DFT results

| compound | space group | case | functional | remark | theoretical band gap [eV] |
|---|---|---|---|---|---|
| hexagonal NbAuMg | No. 194 | - | AM05 | - | 0.00 |
| tetragonal MgCu$_{5}$Sn | No. 123 | constrained to the MgPt$_{5}$Sn lattice | rVV10 | - | 0.00 |
| triclinic Li$_{4}$H$_{16}$As$_{3}$PC$_{4}$O$_{12}$ | No. 1 | - | HISS | - | 7.52 |
| L12 TaIr3 | Pm-3m | - | OFR2 | - | 0.00 |
| trigonal W$_{3}$Cr$_{3}$C$_{2}$N$_{4}$ | No. 156 | constrained to the Nb$_{3}$Cr$_{3}$C$_{2}$N$_{4}$ lattice | r²SCAN | - | 0.00 |
| monoclinic Zr$_{2}$N$_{2}$O | No. 12 | under biaxial strain of +3% in the (100) plane | HSE06 | - | 2.69 |
| tetragonal CuSn$_{3}$O$_{4}$ | No. 99 | under biaxial strain of +2% in the (001) plane | v2-sregTM | - | 0.00 |
| orthorhombic C$_{2}$H$_{2}$N$_{2}$O | No. 62 | pressure: 3 GPa | PBEsol+D4 | - | 3.46 |
| BeCdSiO4 | I-4 | - | evGW0@r²SCAN | - | 5.78 |
| hexagonal Sc$_{3}$SnO$_{2}$ | No. 194 | sheared by +1.5% between the [0001] and [1$\bar{1}$00] axes | HSE06 | - | 0.00 |
| NiPd3InSb | P3m1 | - | HSE06 | - | 0.00 |
| triclinic C$_{18}$H$_{12}$N$_{2}$Se$_{2}$ | No. 2 | - | HSE06+D3(BJ) | doubtful: it relaxed to a cell whose proportions differ from the given one's by over 8% | 0.58 |
| Sc2Te3 | Fddd | +2.4% shear strain between [100] and [001] | GAM | - | 0.27 |
| tetragonal PdCu$_{2}$Al$_{3}$ | No. 123 | under biaxial strain of -1.6% in the (001) plane | PBEsol | - | 0.00 |
| Pb4MnSe2Te3 | I4mm | -2.4% biaxial strain in the (001) plane | r²SCAN+rVV10 | not the ground state | 0.51 |
| cubic Rb$_{2}$SiH$_{6}$ | No. 225 | constrained to the Cs$_{2}$SiH$_{6}$ lattice | PBEsol | - | 1.76 |